tetragonal InMg$_2$Nb in P4/mmm, Zn$_\text{In}$, 1 in 8 by HSE06 → mean density of states in a window of roughly ±0.4 eV centred on E$_F$ 0.304 states/eV per atom